Calculations on Fr2NaGaClF5 (I4mm, no. 107) with DFT (r2SCAN) yield an E_f of -2.78 eV per atom.
Calculations on Ga2AlN2P (P3m1, no. 156) with revTPSS (remark: doubtful: it includes the strain energy of another functional's geometry) yield an E_f of -0.48 eV per atom.
With SevenNet-0 (machine-learned potential), we obtain for CsCu2BiCl6 (R-3) an E_f of -1.07 eV per atom.
With DFT-LDA, we obtain for Nb2Si (P-62m) (remark: doubtful: it includes the strain energy of another functional's geometry) an E_f of -0.52 eV per atom.